[r²SCAN+D4] Te2Se in R3m, sheet, 2 layers: theoretical bandgap energy = 0.5 eV
[GW (G0W0 from r²SCAN)] HfSiGe5C7 in Cm: theoretical bandgap energy = 1.9 eV